First-principles data

Task: estimate the DFT (r2SCAN) result for a C vacancy near the interface of nitrided SiO2 on the polar faces of 4H-SiC (5.8 Å into the 4H-SiC from interface 2, the C face, (000-1), of 4H-SiC against nitrided SiO2, at a site bonded to 4 Si) (remark: one site in one model; a metastable level in HSE06; the same calculation in HSE06 missed its lab check).
Answer: ε(0/-1) − E$_{VBM}$, 4H-SiC 2.32 eV and ε(-1/-2) − E$_{VBM}$, 4H-SiC 2.36 eV